| Compound | Symmetry | System | Functional | Remark | Result |
|---|---|---|---|---|---|
| RbIrTe₂ | P6₃/mmc | - | r2SCAN meta-GGA | doubtful: two programs disagree under PBEsol | heat of formation -0.62 eV/atom |
| BaSr₃SbBr₅ | Imm2 | (010) plane strained biaxially by -0.8% | r2SCAN meta-GGA | - | low-frequency dielectric constant 8.3 |
| CsYHgF₆ | P312 | +2% axial strain in the [0001] direction | DFT (PBEsol) | - | softest optical mode frequency at q = 0 (negative if unstable) 50.09 cm^-1; ⟨ε_∞⟩ 2.190; polarization-averaged long-wavelength refractive index 1.480; optical anisotropy Δn (n_e − n_o) -0.082 |
| ZrAg2 | I4/mmm | - | DFT (PBEsol) | - | atomic volume 18.3 Å³ per atom |
| Y₂BiO₂ | I4/mmm | +4.5% [100] uniaxial strain, lateral dimensions fixed | r2SCAN meta-GGA | - | softest optical mode frequency at q = 0 (negative if unstable) 46.73 cm^-1 |
| Nb₂Ta₃ | C2/m | - | HSE06 hybrid DFT | - | density of states N(E) averaged over approximately E_F ± 0.2 eV 1.099 states/eV per atom |
| Ag2Li2ZrO4 | C2/m | - | RPA@r2SCAN | - | heat of formation -1.88 eV/atom |
| Zr₂Fe | Cmcm | - | r2SCAN meta-GGA | - | total magnetic moment per atom 0.27 μB/atom |
| CaB₂TiO₆ | R3̄c | - | r2SCAN meta-GGA | - | softest optical mode frequency at q = 0 (negative if unstable) 68.18 cm^-1 |
| CsNa₂SbS₄ | I4̄2m | - | DFT (PBEsol) | - | θ_D^el 186.6 K |
| Sc₂SnO₅ | Cmc2₁ | - | r2SCAN+rVV10 | - | atomic volume 11.7 Å³ per atom |
| Ru3PtAl4 | Pmmm | - | HSE12s | - | calculated bandgap energy 0.00 eV |
| In4PSb3 | P3m1 | - | HSE06 hybrid DFT | - | density of states N(E) averaged over approximately E_F ± 0.2 eV 0.025 states/eV per atom; polycrystalline shear modulus in the Voigt-Reuss-Hill approximation 24.58 GPa; VRH Young's modulus 62.99 GPa; second-order elastic constant C11 82.20 GPa; second-order elastic constant C12 33.67 GPa; second-order elastic constant C13 25.49 GPa |
| aluminum niobate | I4₁md | +1.5% [001]/[100] shear strain | r2SCAN meta-GGA | without LO-TO splitting | highest phonon wavenumber at q = 0 (without LO–TO splitting) 866 cm^-1 |
| BaSrLaRuO₆ | R3 | -1.5% axial strain in the [112̄0] direction | PBEsol+DMFT | not the ground state | calculated bandgap energy 1.43 eV |
| Ba₂ZrSnO₆ | P4/mmm | - | HSE06 hybrid DFT | - | atomic volume 14.4 Å³ per atom |